Simulation summary

Crystal	Symmetry	System	Functional	Remark	Result
potassium rubidium cadmium phosphide (K3RbCdP2)	R3m	-	r2SCAN	-	hole effective mass (harmonic mean over directions) 2.379 m_e
bismuth indium chloride (BiInCl6)	R-3	-	vdW-DF-cx	doubtful	hole effective mass (harmonic mean over directions) 1.631 m_e
In2Al3As4Sb	Imm2	-	WC	doubtful	hole effective mass (harmonic mean over directions) 0.124 m_e
Cs2InBiI6	R3	-	r2SCAN	doubtful	hole effective mass (harmonic mean over directions) 0.094 m_e
indium monosulfide (InS)	Pnnm	+3% uniaxial strain along [100]	PBEsol	doubtful: it relaxed to a cell whose proportions differ from the given one's by over 8%	hole effective mass (harmonic mean over directions) 0.363 m_e; strain energy E_s 0.661 meV per atom; uniaxial stress (+ tensile, − compressive) 0.407 GPa
C5H5NS3	P-1	-	rVV10	-	hole effective mass (harmonic mean over directions) 3.380 m_e
YGaAl2N4	C2/m	on the lattice of InGaAl2N4	TASK	-	hole effective mass (harmonic mean over directions) 0.570 m_e
C6H4F8N2O6	P-1	-	vdW-DF	doubtful	hole effective mass (harmonic mean over directions) 7.135 m_e
lead tin cadmium telluride (Pb3Sn2CdTe6)	C2/m	-	r2SCAN	doubtful: the gap is so narrow that the bands may be inverted	hole effective mass (harmonic mean over directions) 0.141 m_e
C5H4Br2OS2	C2/c	-	r2SCAN+D3(BJ)	-	hole effective mass (harmonic mean over directions) 1.137 m_e
Mg2CdZnTe4	I-42m	-	r2SCAN	-	hole effective mass (harmonic mean over directions) 0.346 m_e; configurational energy (P-4m2 ordering taken as zero) -3.409 meV per atom
sodium strontium beryllium fluoride (Na2SrBe2F8)	R-3m	+1.2% shear strain between [11-20] and [1-100]	PBEsol	doubtful: the cell's symmetry or starting geometry may have kept it from a lower structure	hole effective mass (harmonic mean over directions) 4.383 m_e; strain energy E_s -0.251 meV per atom